First-principles data

DFT (PBEsol) run on tetragonal CaSc₂Pt₃ (P4/mmm, tetragonal) finished: elastic tensor component C33 = 163.3 GPa, elastic tensor component C44 = 46.93 GPa, Voigt-Reuss-Hill Poisson ratio ν_VRH = 0.352, longitudinal wave speed cL in a polycrystal = 3.878 km s⁻¹, S-wave velocity of the polycrystalline material = 1.855 km s⁻¹, Debye temperature ΘD from the average sound velocity = 235.1 K
r2SCAN meta-GGA run on rhombohedral SrPdCl₆ (R-3, rhombohedral) finished: elastic tensor component C33 = 45.83 GPa, elastic tensor component C44 = 14.33 GPa, S-wave velocity of the polycrystalline material = 1.757 km s⁻¹, Debye temperature ΘD from the average sound velocity = 198.2 K
r2SCAN meta-GGA run on tetragonal Au₈Li (I4/mmm, tetragonal), on the lattice of Pt8Li finished: elastic tensor component C33 = 317.9 GPa, elastic tensor component C44 = 72.43 GPa, Voigt-Reuss-Hill Poisson ratio ν_VRH = 0.418, longitudinal wave speed cL in a polycrystal = 4.230 km s⁻¹, S-wave velocity of the polycrystalline material = 1.589 km s⁻¹, Debye temperature ΘD from the average sound velocity = 218.6 K
DFT (PBEsol) run on tetragonal V₃CrC₄ (P4/mmm, tetragonal) finished: elastic tensor component C33 = 699.4 GPa, elastic tensor component C44 = 180.6 GPa, Voigt-Reuss-Hill Poisson ratio ν_VRH = 0.236, longitudinal wave speed cL in a polycrystal = 10.07 km s⁻¹, S-wave velocity of the polycrystalline material = 5.921 km s⁻¹, Debye temperature ΘD from the average sound velocity = 954.4 K